Within DFT (r2SCAN), ordered Ba0.5Sr0.5NiSn [P21/m] (2:2 superlattice) is found to have an enthalpy of formation of -0.5 eV per atom.
Within PET-MAD-S 1.6 (machine-learned potential), MgCdScN [P2/m] (3:3 superlattice) is found to have an enthalpy of formation of -0.1 eV per atom.
Within TPSS, AgGaSeS [Pmm2] (1 + 1 superlattice) is found to have an enthalpy of formation of -0.4 eV per atom.
Sr2RuNbO6 [Fm-3m] was studied in DFT (PBEsol), where its enthalpy of formation equals -2.6 eV per atom.
FeCo4Pd3 [I4/mmm] was studied in DFT (r2SCAN) (remark: doubtful: it includes the strain energy of another functional's geometry), where its enthalpy of formation equals 0.0 eV per atom.
Within RPA@r²SCAN, rock-salt SrO [Fm-3m] is found to have an enthalpy of formation of -3.0 eV per atom. In experiments on it, the formation enthalpy is -590.4 kJ/mol (298 K).
AgIn3SbAsSe2 [Pmm2] (3:3 superlattice) was studied in PET-OMAD-S (machine-learned potential), where its enthalpy of formation equals -0.2 eV per atom.
Within SCAN+rVV10, TiVB2 [Pmc21] (2:2 superlattice) (remark: doubtful: it includes the strain energy of another functional's geometry) is found to have an enthalpy of formation of -0.9 eV per atom.